## gas-phase reaction MoOF4 + Si(CH3)(OSiH3)3 → MoO(CH3)F3 + SiF(OSiH3)3, second reactant: a molecular model of a methyl; surface modeled: a low-k organosilicate
r2SCAN-D4//ωB97X-D3(BJ) results
remark: not checked against measurements
enthalpy of reaction at 298 K: -16.3 kJ mol⁻¹

## the gas-phase protolysis Ir(MeCp)(chd) + N2H4 → Ir(NH2NH)(chd) + MeCpH, MeCpH: 1-methylcyclopentadiene, chd: 1,3-cyclohexadiene
PW6B95-D3(BJ)//ωB97X-D3(BJ) results
remark: the same calculation in ωB97M-V missed its lab check on transition metals' reaction enthalpies
enthalpy of reaction at 298 K: 156.7 kJ mol⁻¹

## gas-phase reaction Al(CH3CH(CH2)CH3)2F → Al(CH3CH(CH2)CH3)2 + F
RPBE//PBE0-D3(BJ) results
remark: not checked against measurements
reaction enthalpy at 298 K: 632.4 kJ mol⁻¹

## the gas-phase abstraction SiH2I2 + H → SiH2I + HI
CCSD(T)//ωB97X-D3(BJ) results
enthalpy of reaction at 298 K: 4.9 kJ mol⁻¹

## gas-phase ligand exchange SiCl4 + Al(N(CH3)2)3 → SiCl3N(CH3)2 + Al(N(CH3)2)2Cl
r2SCAN-D4//ωB97X-D3(BJ) results
remark: not checked against measurements
enthalpy of reaction at 298 K: -70.5 kJ mol⁻¹

## gas-phase ligand exchange Pt(MeCp)(CH3)3 + SiH2I2 → Pt(MeCp)(CH3)2I + SiH2ICH3
PW6B95-D3(BJ)//ωB97X-D3(BJ) results
remark: not checked against measurements
enthalpy of reaction at 298 K: -49.0 kJ mol⁻¹

## gas-phase reaction Sn(NMe2)4 + NH3 → Sn(NH2)(NMe2)3 + HNMe2
ωB97M(2)//PBE0-D3(BJ) results
remark: not checked against measurements
reaction enthalpy at 298 K: 1.3 kJ mol⁻¹

## gas-phase reaction MoO2Br2 + C6H5OH → MoO2(OC6H5)Br + HBr, second reactant: a molecular model of a phenolic hydroxyl; surface modeled: an oxidised carbon mask, or a resist
r2SCAN-D4//ωB97X-D3(BJ) results
remark: not checked against measurements
enthalpy of reaction at 298 K: 14.7 kJ mol⁻¹

## gas-phase reaction Si(vinyl)4 → SiH(vinyl)3 + C2H2
ωB97M-V//PBE0-D3(BJ) results
remark: not checked against measurements
reaction enthalpy at 298 K: 182.1 kJ mol⁻¹
Gibbs energy change on reaction at 298 K and 1 bar: 141 kJ mol⁻¹
Gibbs energy change on reaction at 500 K and 1 bar: 112 kJ mol⁻¹
Gibbs energy change on reaction at 700 K and 1 bar: 82 kJ mol⁻¹

## the gas-phase reaction CH3CHCH2 → CH2CH + CH3
r2SCAN+rVV10//PBE0-D3(BJ) results
remark: not checked against measurements
reaction enthalpy at 298 K: 391.6 kJ mol⁻¹

## vapor-phase SiCl<sub>2</sub> insertion into a bond of SiH<sub>2</sub>I<sub>2</sub> producing SiHCl<sub>2</sub>SiHI<sub>2</sub>
PBE0-D3(BJ)//ωB97X-D3(BJ) results
enthalpy of reaction at 298 K: -160.4 kJ mol⁻¹

## the gas-phase reaction SiH3(OEt) → SiH2 + EtOH
r2SCAN-D4//PBE0-D3(BJ) results
remark: not checked against measurements
reaction enthalpy at 298 K: 332.3 kJ mol⁻¹